monoclinic HgPH₃ (P2₁/m) by r2SCAN meta-GGA => calculated band gap 2.2 eV
tetragonal Sc₂HfIr₃(101) surface (P4/mmm), slab thickness = 11.9 Å by r2SCAN meta-GGA => calculated band gap 0.0 eV